Simulation summary

Pm-3n W(110)/I23 Bi12GeO20(110) interface | r²SCAN+rVV10 (remark: this method failed a lab check: work of separation) | work of separation W_sep: 3.15 J m-2
P4/nmm Ba2OTe(001) on P21/m TiS3(001) | r²SCAN+rVV10 | work of separation W_sep: 0.410 J m-2 | shortest distance across the interface: 3.48 angstrom | interface dipole: -0.831 eV
P42/mnm TaO2(100) on C2/c Y2MoO6(110) | r²SCAN+rVV10 (remark: this method failed a lab check: work of separation) | work of separation W_sep: 1.49 J m-2
Sr-ended SrZrO3(101) (orthorhombic perovskite type)/CoAl(110) interface | r²SCAN+rVV10 (remark: this method failed a lab check: a work of adhesion's change between two substrates) | work of separation W_sep: 1.39 J m-2 | effective work of adhesion min(W_sep, 2γ_metal): 1.39 J m-2 | contact angle: 119 degrees